Calculated properties

compound  case  method  remark  energy of the crystal that it was cut from relative to the bulk monoclinic (P21/c) phase [meV per cation]
free-standing (111) slab of nonpolar orthorhombic (Pbcn) ZrO2 with 3 cation layers  indices in the a, b, c = 5.0, 5.6, 5.2 Å setting, adsorbate-free  LDA on r2SCAN+rVV10 geometries  not checked against measurements  198.1
Pca2_1 HfO2 (101) slab in vacuum (8 cation layers)  c-axis polarization, 4 H2O added to each side of the slab, in-plane cell area 36 Å²  one-shot HSE06 on r2SCAN+rVV10 orbitals and geometries  not checked against measurements  71.9
Pca2_1 Hf0.5Zr0.5O2 (101) slab in vacuum (4 cation layers)  spontaneous polarization along c, Hf and Zr on alternating atomic planes, 1 × 2 lateral cell, positive face gains and negative face loses 1 O²⁻ per 74 Å²  LDA on r2SCAN+rVV10 geometries  not checked against measurements  43.3